DFT results

r²SCAN molecular dynamics gives one impact of a neutral 35 eV Ar atom on reconstructed F-terminated a-Al2O3 surface (θin = 0°, aimed 0.1 Å from the topmost atom, here F, along a line 0.07 Å from F 1.3 Å above the top and 0.98 Å from Al in the top level, surface at 0 K) (remark: one trajectory, not a mean; a learned potential made the glass) a kinetic energy of the remaining atoms at the end of the simulation (334 fs) of 9.86 eV, a change in potential energy ΔU at the end of the trajectory, t = 334 fs of 11.74 eV and a final energy loss to the surrounding solid through damping after 334 fs of 12.75 eV.
r²SCAN molecular dynamics gives one impact of a neutral 25 eV Ne atom on pristine Mo(110) (normally incident on a substrate at 0 K, aimed 0.1 Å off the outermost molybdenum atom, along a line 0.10 Å from top-layer molybdenum and 1.47 Å from molybdenum 2.1 Å beneath the top) (remark: one trajectory, not a mean) a kinetic energy of the remaining atoms at the end of the simulation (297 fs) of 4.13 eV, a change in potential energy ΔU at the end of the trajectory, t = 297 fs of 6.02 eV and a final energy loss to the surrounding solid through damping after 297 fs of 2.97 eV.